| formula | symmetry | functional | remark | result |
|---|---|---|---|---|
| LiAuI2 | P-42m | r2SCAN+D4 | - | net magnetization 0.00 μ_B/atom |
| Ca2PbIrO6 | P21/c | r²SCAN | - | site magnetic moment (max.) 0.49 Bohr magnetons; magnetisation μ_0M 0.00 T; E(lowest non-FM order) − E(FM) -9 meV per magnetic atom |
| Na2Mn2As2O7(AsO4) | C2 | r2SCAN+U | - | ρ 3.73 g/cc; ΔE vs. competing phases 53 meV atom⁻¹; density of states at the Fermi energy 0.12 per eV per atom |
| Mg4P2Te | R-3m | HSE | - | net magnetization 0.00 μ_B/atom |
| W3Mo2Te6Cl6 | P31m | r2SCAN+rVV10 | - | ρ 6.71 g/cc; ΔE vs. competing phases 25 meV atom⁻¹; cohesion energy 4.17 eV per atom |
| CsBaBr3 | R3c | r2SCAN+rVV10 | - | E_f -2.28 eV per atom |
| TiSbI3Cl4 | P63mc | r2SCAN+D4 | - | volume per atom 38.7 Å^3/atom |
| Li3Ni4Ge2 | P-3m1 | r²SCAN | the magnetic order is undecided | site magnetic moment (max.) 0.16 Bohr magnetons; magnetisation μ_0M 0.05 T; unsigned degree of spin polarisation at E_F 14 %; E(lowest non-FM order) − E(FM) 2 meV per magnetic atom |
| Sm3Lu3MoTe2 | Amm2 | GGA-PBEsol | - | energy to promote an f electron to empty band states (Hubbard-I limit) 5.4 eV |
| Ag2SrO2 | I41/amd | r2SCAN+rVV10 | - | E_f -1.31 eV per atom |
| CsAuO2 | Im-3m | r²SCAN | - | net magnetization 0.00 μ_B/atom |
| CsMnCr(CN)6 | F-43m | r²SCAN | - | ρ 2.09 g/cc; ΔE vs. competing phases 244 meV atom⁻¹; cohesion energy 5.51 eV per atom |
| cesium tetrafluoroaurate(III) | Immm | r2SCAN+rVV10 | - | shear elastic modulus 11 GPa; elastic modulus (E) 30 GPa |
| GdMgAg | P-62m | r²SCAN | - | magnetisation μ_0M 1.30 T; unsigned degree of spin polarisation at E_F 7 % |
| CoBrCl | Pmn21 | a study of an altermagnet's splitting in HSE06 (with r2SCAN's k-mesh correction) | - | HSE06-calculated average altermagnetic (AM) splitting of opposite-spin bands 0.048 eV |
| KCa2CuO2Cl3 | Pmma | r²SCAN | - | ρ 3.01 g/cc; ΔE vs. competing phases 45 meV atom⁻¹; cohesion energy 4.33 eV per atom |
| BeGa2O4 | Pm | r²SCAN | - | net magnetization 0.00 μ_B/atom |
| Mo6Cr2CN | Fm-3m | r²SCAN | - | volume per atom 13.8 Å^3/atom |
| Ne2MoS2 | P3m1 | GW (G₀W₀@r2SCAN) | - | calculated energy gap 2.40 eV |
| Mg3OI4 | Ima2 | GGA-PBE | - | volume per atom 41.6 Å^3/atom |
| TlZn3PS3 | R3m | HSE | - | calculated energy gap 1.69 eV |
| PtSnF6 | R-3 | r²SCAN | - | ρ 6.19 g/cc; ΔE vs. competing phases 80 meV atom⁻¹; cohesion energy 3.79 eV per atom |
| BaBeSi2Te6 | P1 | HSE | - | calculated energy gap 1.90 eV |
| PdSe6Br2 | P-1 | r²SCAN | - | ε_∞ (r2SCAN) 7.88 |